Within HSE03, C₃NSc₈ (R-3m, no. 166) is found to have a density of states within about 0.4 eV of the Fermi level of 0.401 states/eV per atom.
Within HSE06, neutral antisite vanadium on the Pd sublattice (site 5 of 5) in GaPd₁₄V (P4/mmm, no. 123) (32-site supercell) is found to have a density of states within about 0.4 eV of the Fermi level of 0.590 states/eV per atom.
Neutral H at an interstitial site (Hᵢ) in Sc₅Sn₃ (P6₃/mcm, no. 193) (32-site supercell) was studied in r²SCAN+SOC, where its density of states within about 0.4 eV of the Fermi level equals 0.643 states/eV per atom.
W substituting for Pu in PuH2 (Fm-3m) (1 in 8) was studied in HSE06 (remark: not the ground state), where its density of states within about 0.4 eV of the Fermi level equals 0.232 states/eV per atom, its spin polarisation near the Fermi level equals 7.30 %, its net spin moment of the cell equals 38.7 μB and its largest spin moment on one atom equals 4.400 μB.
BiCu₃S₄ (P-43m, no. 215) was studied in r2SCAN, where its density of states within about 0.4 eV of the Fermi level equals 0.588 states/eV per atom.
Within PBEsol, a neutral Pt vacancy defect (Vac(Pt)) (next to 1 Pt and 7 Sn) in Pt₃Sn₄ (R-3m, no. 166) (28-site supercell) is found to have a density of states within about 0.4 eV of the Fermi level of 0.371 states/eV per atom.
Within AM05, neutral antisite Mo on the Al sublattice (Mo(Al)) (site 3 of 5) in Al₉MoNb₂ (C2/m, no. 12) (36-site supercell) is found to have a density of states within about 0.4 eV of the Fermi level of 0.391 states/eV per atom, a net spin moment of the cell of 0.000 μB and a largest spin moment on one atom of 0.000 μB.
Pd replacing Ni (Pd(Ni)) (3-fold site) in Ge₄NbNi₃Ti₄ (Pm, no. 6) (1/6 substitution) was studied in r2SCAN, where its density of states within about 0.4 eV of the Fermi level equals 0.661 states/eV per atom.
Within SOGGA, Ba₃O₉ScTi₂ (P-3m1, no. 164) is found to have a density of states within about 0.4 eV of the Fermi level of 0.522 states/eV per atom, a spin polarisation near the Fermi level of -22.64 % and a largest spin moment on one atom of 0.136 μB.
Within HSE12s, a neutral Zn vacancy in Ca6ZnAl (C2/m) (32-atom cell) is found to have a density of states within about 0.4 eV of the Fermi level of 0.713 states/eV per atom.
Within LDA, S₄Ta₃ (P6₃/m, no. 176) is found to have a density of states within about 0.4 eV of the Fermi level of 0.397 states/eV per atom.
Within SCAN, FePd₂RuSc₄ (P4/mmm, no. 123) is found to have a density of states within about 0.4 eV of the Fermi level of 0.317 states/eV per atom.
A neutral Ni vacancy (site 1 of 3) in CoNi3Ge4 (Pm) (32-atom cell) was studied in r2SCAN, where its density of states within about 0.4 eV of the Fermi level equals 0.343 states/eV per atom.
Within LDA, La₂N₂Ni (Fmmm, no. 69) is found to have a density of states within about 0.4 eV of the Fermi level of 0.432 states/eV per atom.
Pb replacing In (Pb(In)) (8-fold site) in In₃La₃Zn₈ (C2/m, no. 12) (1/6 substitution) was studied in BEEF-vdW, where its density of states within about 0.4 eV of the Fermi level equals 0.548 states/eV per atom.
Within vdW-DF2, neutral antisite Sb on the Ag sublattice (Sb(Ag)) (site 5 of 6) in Ag₁₁CuSbSn₃ (Pmm2, no. 25) (32-site supercell) is found to have a density of states within about 0.4 eV of the Fermi level of 0.283 states/eV per atom.
Within PBEsol, a neutral Ti vacancy defect (Vac(Ti)) (site 1 of 2) in N₂Ti₄Zr (R-3m, no. 166) (28-site supercell) is found to have a density of states within about 0.4 eV of the Fermi level of 0.847 states/eV per atom.
Ta substituting for Ba in trigonal BaSi2 (P-3m1) (11.1% Ta) was studied in WC, where its density of states within about 0.4 eV of the Fermi level equals 0.435 states/eV per atom.
As₄SSc₅ (Immm, no. 71) was studied in rMS-RPBEl, where its density of states within about 0.4 eV of the Fermi level equals 0.211 states/eV per atom.
Within HSE06, MgNi2Al (Fm-3m) is found to have a density of states within about 0.4 eV of the Fermi level of 0.433 states/eV per atom.
Cd replacing In (Cd(In)) in AgInSn (F-43m, no. 216) (1/8 substitution) was studied in PBEsol (remark: doubtful), where its density of states within about 0.4 eV of the Fermi level equals 0.380 states/eV per atom.
N replacing O (N(O)) (4-fold site) in Ca₂MoO₆Sc (C2/m, no. 12) (doped with 8.33% nitrogen) was studied in PBEsol, where its density of states within about 0.4 eV of the Fermi level equals 0.255 states/eV per atom, its spin polarisation near the Fermi level equals 34.37 %, its net spin moment of the cell equals 0.849 μB and its largest spin moment on one atom equals 0.408 μB.
Within LDA, Ni₄UZn (F-43m, no. 216) is found to have a density of states within about 0.4 eV of the Fermi level of 1.315 states/eV per atom.
Hf2TlC (P63/mmc) was studied in r2SCAN, where its density of states within about 0.4 eV of the Fermi level equals 0.255 states/eV per atom.
Within HSE06, Nb5Se4 (I4/m) is found to have a density of states within about 0.4 eV of the Fermi level of 0.395 states/eV per atom.
Within HSE06, NiRhY₄ (C2/c, no. 15) is found to have a density of states within about 0.4 eV of the Fermi level of 0.818 states/eV per atom.
Within HSE12s, As replacing Mn (As(Mn)) in L21 Co₂MnSi (1/8 substitution) is found to have a density of states within about 0.4 eV of the Fermi level of 0.466 states/eV per atom, a spin polarisation near the Fermi level of -46.96 %, a net spin moment of the cell of 45.8 μB and a largest spin moment on one atom of 3.802 μB.
Neutral antisite B on the As sublattice (B(As)) (site 2 of 2) in AsB₃N₂ (P3m1, no. 156) (48-site supercell) was studied in r2SCAN, where its density of states within about 0.4 eV of the Fermi level equals 0.044 states/eV per atom.
Within HSEsol, Al₃Ga₂O₈ (C2/m, no. 12) is found to have a density of states within about 0.4 eV of the Fermi level of 0.282 states/eV per atom.
Within rSCAN, a neutral C vacancy defect (Vac(C)) in CNb₂S MAX phase (P6₃/mmc, no. 194) (32-site supercell) is found to have a density of states within about 0.4 eV of the Fermi level of 0.397 states/eV per atom.
CuSiY (P4/nmm, no. 129) was studied in r2SCAN, where its density of states within about 0.4 eV of the Fermi level equals 0.337 states/eV per atom.
PdSnTi₆ (Pm-3, no. 200) was studied in HSE06 (remark: doubtful: the k-mesh, or the interpolation on it, may be too coarse), where its density of states within about 0.4 eV of the Fermi level equals 0.616 states/eV per atom.